When Ca70Zr20La10 glass is calculated with r2SCAN (remark: a learned potential made the glass; the alloy has partly unmixed; some cells are partly ordered), the DC electrical resistivity at 300 K in the Kubo–Greenwood formalism is 135 micro-ohm cm. We ran r2SCAN on Ni50W28B22 glass (remark: a learned potential made the glass) and found that its DC electrical resistivity at 300 K in the Kubo–Greenwood formalism is 157 micro-ohm cm.